First-principles data

## LaRu2IrB2 in Cmmm, 193Ir Mössbauer spectrum
r2SCAN results
ΔE_Q(Ir): -3.09 mm/s
electric field gradient (EFG) V_zz at iridium nuclei: -20.1 ×10²¹ V/m²
EFG asymmetry parameter η at the Ir site: 0.01